Task: estimate the HSE06 ΔSCF on r2SCAN+rVV10 geometries result for an N atom (in C4H13MoN2O; bonded to 2 C and Mo; one of 2 alike) of the adsorbed product of the step O-Mo(NMe2)3* + H2O → O-Mo(NMe2)2(OH)* + HNMe2 (earlier: Mo(NMe2)4 binds at O-H and loses NMe2 as HNMe2) on (101) face of alpha-cristobalite SiO₂ carrying 4.9 hydroxyls per square nanometre as single silanols (surface concentration Γ = 0.61 nm⁻²) (remark: not checked against measurements; not fully relaxed in its magnetic state; the product may have lower forms).
Answer: N 1s chemical shift of binding energy relative to N bonded to 2 C and Mo in free-molecule Mo(NMe2)4 0.74 eV

Q: What does RPBE ΔSCF on r2SCAN+rVV10 geometries give for an N atom (bonded to 2 H and Si, and to Cu of the surface) of intact adsorbed SiMe3(NH2) on bare Cu(111) surface (surface concentration Γ = 1.14 nm⁻²) (remark: not checked against measurements)?
A: The core-level N 1s binding-energy shift (relative to N bonded to 2 H and Si in gaseous SiMe3(NH2), after adding the adsorbate-free surface's work function) is -0.49 eV.

Task: estimate the PBEsol ΔSCF on r2SCAN+rVV10 geometries result for an N atom (in C16H40N4Ta, which has no bond to the surface; bonded to H, 2 C and Ta) of reacted Ta(NtBu)(NEt2)3 (turned into C16H40N4Ta (with H from the slab, with no bond to the surface)) on 1 ML H(fcc)/Ru(0001) (surface concentration Γ = 0.63 nm⁻²) (remark: not checked against measurements; other products may be lower; the hole is probably overscreened in this small cell).
Answer: core-level N 1s binding-energy shift (relative to N bonded to 2 C and Ta in gaseous Ta(NtBu)(NEt2)3, after adding the adsorbate-free surface's work function) 2.81 eV

Task: estimate the HSE06 ΔSCF result for an N atom (bonded to 1 O at 1.49 Å and 2 Ga at 1.94 to 1.95 Å; bonded to the added O; 1.0 Å into the GaN from the interface at the Ga face (0001) of GaN) at a Ga dangling bond (backed by three N) with added O (charge +1; 0.3 Å into the GaN from the interface at the Ga face (0001) of GaN) in a stack of SiO₂ on polar-face GaN (remark: atoms' shifts narrowly missed their lab check; one small model of the interface).
Answer: EB(N 1s) − ⟨EB⟩(N 1s inside defect-free GaN) 2.11 eV

Task: estimate the r2SCAN ΔSCF on r2SCAN+rVV10 geometries result for an N atom (in H6NSi2; bonded to 2 Si, and to Ti of the surface) of the adsorbed product of the step SiH3(NSi2H6) → SiH3* + NSi2H6* on pristine TiN (100) facet (surface concentration Γ = 0.86 nm⁻²) (remark: not checked against measurements; the program warned about the relaxation's electronic state; the product may have lower forms).
Answer: shift in N 1s core ionisation energy (binding energy plus adsorbate-free surface work function) relative to nitrogen attached to 3 Si in SiH₃(NSi₂H₆) gas -3.41 eV, initial-state N 1s binding energy shift (vs. N bound to 3 Si in gaseous SiH₃(NSi₂H₆), work function of the adsorbate-free surface added) -1.02 eV and final-state (FS) term of the N 1s CLS (ref. N bound to 3 Si in SiH₃(NSi₂H₆) gas, adsorbate-free surface WF added) -2.39 eV

Q: What does HSE06 ΔSCF on r2SCAN+rVV10 geometries give for an N atom (bonded to 2 C and Hf, and to In of the surface) of intact adsorbed HfCp(NMe2)3 on pristine InP (110) facet (surface concentration Γ = 0.68 nm⁻²) (remark: not checked against measurements)?
A: The nitrogen 1s core-electron binding-energy shift relative to N bonded to 2 C and Hf in gaseous HfCp(NMe2)3, averaged over 3 such atoms is 0.47 eV.

Task: estimate the r2SCAN ΔSCF result for an interstitial Ru atom in wurtzite gallium nitride (charge 0, atom: N with 1 Ru at 1.82 Å and 2 Ga at 1.85 to 1.92 Å, 1.8 Å from the defect) (remark: such values missed their lab check; the ground state's spin is unsure).
Answer: N 1s core-level shift relative to the perfect crystal -0.71 eV, initial-state N 1s binding-energy shift with respect to the pristine crystal -0.17 eV and final-state contribution to the N 1s core-level shift relative to the perfect crystal -0.54 eV

Q: What does PBEsol ΔSCF on r2SCAN geometries give for a defect pair of a vacant B site and a C-for-B substitution in h-boron nitride (at the measured lattice, charge -2, atom: N with 1 C at 1.28 Å and 1 B at 1.41 Å, 1.3 Å from the defect) (remark: such values missed their lab check)?
A: The N 1s core-level shift relative to the perfect crystal is -2.86 eV.

Q: What does PBEsol ΔSCF on HSE06 geometries give for an N atom (bonded to 4 Ga at 1.94 to 1.96 Å; 3.2 Å from the defect's centre; 4.2 Å into the GaN from the interface at the Ga face (0001) of GaN) at an N vacancy (charge 0; spin moment 1 μB; 4.2 Å into the GaN from the interface at the Ga face (0001) of GaN) in a stack of coherent epitaxial film of Al₀.₂₅Ga₀.₇₅N on the (0001) surface of GaN (remark: atoms' shifts narrowly missed their lab check; one small model of the interface; the alloy is an ordered stand-in; the mean of any spin-split line)?
A: The N 1s binding energy shift with respect to the same atom without the defect is -0.13 eV.

Q: What does r2SCAN ΔSCF on r2SCAN+rVV10 geometries give for an N atom (in a molecule with no bond to the surface; bonded to 2 C; accepting an H bond from O) of intact adsorbed imidazole on (2×1)-reconstructed Si(100) surface with one Si–OH and one Si–H per dimer, all Si–OH on the same side of the row (surface concentration Γ = 0.85 nm⁻²) (remark: not checked against measurements; the surface is metastable, as it has a lower form)?
A: The core-level N 1s binding-energy shift (relative to N bonded to 2 C in gaseous imidazole) is -0.13 eV, the initial-state part of the N 1s shift (relative to N bonded to 2 C in gaseous imidazole) is 1.38 eV and the final-state (screening) part of the N 1s shift (relative to N bonded to 2 C in gaseous imidazole) is -1.51 eV.

Q: What does PBEsol ΔSCF on r2SCAN geometries give for B on Al's site next to Li on Al's site in wurtzite AlN in P63mc (charge -2, atom: N with 1 B at 1.54 Å, 2 Al at 1.86 to 1.87 Å and 1 Li at 2.12 Å, 1.5 Å from the defect) (remark: such values missed their lab check)?
A: The N 1s core-level shift relative to the perfect crystal is -1.59 eV.

Task: estimate the HSE06 ΔSCF result for an N atom (bonded to 2 Al at 1.80 to 1.81 Å and 1 Ga at 1.84 Å; 0.0 Å from the defect's centre; 0.9 Å into the Al0.25Ga0.75N from the interface at the N face (000-1) of Al0.25Ga0.75N) at an N dangling bond (backed by two Al and one Ga) (charge -1; 0.9 Å into the Al0.25Ga0.75N from the interface at the N face (000-1) of Al0.25Ga0.75N) in a stack of Si₃N₄ on polar-face Al₀.₂₅Ga₀.₇₅N (remark: atoms' shifts narrowly missed their lab check; one small model of the interface).
Answer: EB(N 1s) − ⟨EB⟩(N 1s inside defect-free Al₀.₂₅Ga₀.₇₅N) -1.96 eV

Q: What does r2SCAN ΔSCF give for an N atom (bonded to 6 Ti at 2.02 to 2.15 Å; 3.0 Å from the defect's centre; 4.2 Å into the electrode from the electrode's other outer plane) at O on N's site (4.2 Å into the electrode from the electrode's outer plane) in a stack of a-SiO₂ between two TiN(001) contacts (1.7 extra O/nm²) (remark: atoms' shifts narrowly missed their lab check; one small model of the interface)?
A: The N 1s binding energy shift with respect to the same atom without the defect is 0.10 eV.

Task: estimate the r2SCAN ΔSCF result for a defect pair of a Ti-for-Si substitution and a Ge-for-Si substitution in beta-silicon nitride (charge 0, atom: N with 1 Si at 1.71 Å, 1 Ge at 1.82 Å and 1 Ti at 1.87 Å, 1.8 Å from the defect) (remark: such values missed their lab check).
Answer: N 1s binding energy shift with respect to the corresponding site in the pristine bulk -0.43 eV, N 1s binding energy minus its site-averaged value in the defect-free lattice -0.33 eV, N 1s initial-state CLS vs. the equivalent site in defect-free bulk 0.09 eV and core-hole screening component of the nitrogen 1s XPS chemical shift vs. the same crystallographic site in the defect-free crystal -0.52 eV

Task: estimate the r2SCAN ΔSCF on r2SCAN+rVV10 geometries result for an N atom (bonded to 3 H, and to Hf of the surface; donating an H bond to O) of intact adsorbed NH3 on surface-fluorinated monoclinic HfO₂(001) bearing 7.6 bridging fluorine atoms per square nanometer (surface concentration Γ = 0.95 nm⁻²) (remark: not checked against measurements; one of several forms of this termination; the surface is metastable, as it has a lower form).
Answer: N 1s XPS peak shift in binding energy, referenced to N with 3 bonded H neighbours in NH₃ vapour 0.75 eV, initial-state contribution to the N 1s core-level shift relative to N bonded to 3 H in gas-phase NH₃ 2.53 eV and N 1s BE shift due to final-state effects, referenced to N with 3 bonded H neighbors in NH₃ vapor -1.78 eV

Q: What does PBEsol ΔSCF on r2SCAN+rVV10 geometries give for an N atom (bonded to 2 C and Ta, and to Ru of the surface; one of 2 alike) of intact adsorbed Ta(NMe2)5 on pristine RuAl (110) facet (surface concentration Γ = 1.00 nm⁻²) (remark: not checked against measurements; at best metastable, as a reacted form is lower)?
A: The core-level N 1s binding-energy shift (relative to N bonded to 2 C and Ta in gaseous Ta(NMe2)5, a mean over 5 such atoms, after adding the adsorbate-free surface's work function) is 0.46 eV.

Q: What does r2SCAN ΔSCF on r2SCAN+rVV10 geometries give for an N atom (bonded to 2 C and Hf) of intact adsorbed Hf(NMe2)4 on structurally distorted (100)-oriented cubic TaN with a bare surface (surface concentration Γ = 0.65 nm⁻²) (remark: not checked against measurements; the thin slab distorts; the surface is metastable, as it has a lower form; the slab is probably too thin, so it may be 0.4 eV off; the hole is probably overscreened in this small cell; a charge-transfer final state, so the main line may lie higher)?
A: The N 1s CLS (reference: N bonded to 2 C and Hf in gaseous Hf(NMe2)4, adsorbate-free surface WF added) is -0.49 eV and the final-state (screening) part of the N 1s shift (relative to N bonded to 2 C and Hf in gaseous Hf(NMe2)4, after adding the adsorbate-free surface's work function) is -1.51 eV.

Task: estimate the HSE06 ΔSCF on r2SCAN+rVV10 geometries result for an N atom (bonded to 2 C and Hf; one of 2 alike) of intact adsorbed Hf(NMe2)4 on C-type (bixbyite) In₂O₃(111) without adsorbates (surface concentration Γ = 0.56 nm⁻²) (remark: not checked against measurements).
Answer: shift of the nitrogen 1s binding energy from that of nitrogen bonded to 2 C and one Hf in tetrakis(dimethylamino)hafnium vapour -0.10 eV

Q: What does PBEsol ΔSCF on r2SCAN+rVV10 geometries give for an N atom (in C12H29N3Ta; bonded to 2 C and Ta; N-C 1.47 to 1.48 Å, N-Ta 2.03 Å) of the adsorbed product of the step O-H* + Ta(NtBu)(NEt2)3 → O-Ta(NtBu)(NEt2)2* + HNEt2 on hydroxylated monoclinic ZrO₂(-111) surface (4.5 bridging OH/nm²) (surface concentration Γ = 0.75 nm⁻²) (remark: not checked against measurements; the product may have lower forms)?
A: The core-level nitrogen 1s binding-energy shift relative to N bonded to 2 C and Ta in gaseous Ta(NtBu)(NEt2)3 is -0.21 eV.

Task: estimate the RPBE ΔSCF on r2SCAN+rVV10 geometries result for an N atom (in H3N2; bonded to H and N, and to Pd of the surface) of the adsorbed product of the step N2H4 → NHNH2* + H* (N2H4 dissociates at a bond to H) on bare Pd(111) surface (surface concentration Γ = 0.95 nm⁻²) (remark: not checked against measurements; the product may have lower forms).
Answer: N 1s binding energy shift with respect to N bound to 2 H and another N in gaseous N₂H₄ (adsorbate-free surface's work function added) -2.78 eV

Task: estimate the r2SCAN ΔSCF on HSE06 geometries result for an N atom (bonded to 1 H at 1.03 Å and 3 Si at 1.86 to 1.96 Å; bonded to the added H; 1.2 Å into the amorphous SiO2 from the interface at the Si face (0001) of 4H-SiC) at interstitial H (charge +1; 1.4 Å into the amorphous SiO2 from the interface at the Si face (0001) of 4H-SiC) in a stack of nitrided SiO₂/4H-SiC (polar faces) (remark: atoms' shifts narrowly missed their lab check; one small model of the interface).
Answer: N 1s binding energy shift with respect to the same atom without the defect 2.63 eV

Q: What does r2SCAN ΔSCF on r2SCAN+rVV10 geometries give for an N atom (in NH; bonded to H, and to 3 Pt of the surface) of the adsorbed product of the step NH2* → NH* + H* (earlier: NH2 is adsorbed alone) on bare Pt(111) surface (surface concentration Γ = 0.94 nm⁻²) (remark: not checked against measurements; the program warned about the relaxation's electronic state; the product may have lower forms)?
A: The shift in N 1s core ionisation energy (binding energy plus adsorbate-free surface work function) relative to nitrogen attached to 3 H in NH₃ gas is -1.69 eV, the initial-state N 1s binding energy shift (vs. N bound to 3 H in gaseous NH₃, work function of the adsorbate-free surface added) is 3.93 eV and the final-state (FS) term of the N 1s CLS (ref. N bound to 3 H in NH₃ gas, adsorbate-free surface WF added) is -5.62 eV.

Task: estimate the HSE06 ΔSCF on r2SCAN geometries result for a defect pair of a Si-for-La substitution and a N-for-O substitution in hexagonal lanthana (charge +2, on the O site with 4 La at 2.37 to 2.45 Å, atom: N with 1 O at 1.54 Å, 1 Si at 1.77 Å and 2 La at 2.61 to 2.66 Å, part of the defect) (remark: such values missed their lab check).
Answer: ΔEB(N 1s) relative to N_O (q = -1) 3.52 eV

Q: What does PBEsol ΔSCF on r2SCAN+rVV10 geometries give for an N atom (bonded to 2 C and Si, and to Zn of the surface) of intact adsorbed SiMe3(NMe2) on hydroxyl-covered wurtzite-type ZnO(0001) bearing 5.6 bridge-bonded OH groups per square nanometer (surface concentration Γ = 0.92 nm⁻²) (remark: not checked against measurements; the slab has an unscreened polarization field; a bond of the surface opens)?
A: The ΔBE(N 1s) vs. N bonded to 2 C and 1 Si in Me3SiNMe2(g) is -0.78 eV.

Q: What does HSE06 ΔSCF on r2SCAN+rVV10 geometries give for an N atom (bonded to 3 C and Al) of intact adsorbed AlH3(NEtMe2) on hydroxylated α-Al2O3(0001), with 15.3 bridging OH per nm² (coverage 0.73 per nm²) (remark: not checked against measurements)?
A: The core-level N 1s binding-energy shift (relative to N bonded to 3 C and Al in gaseous AlH3(NEtMe2)) is -1.64 eV.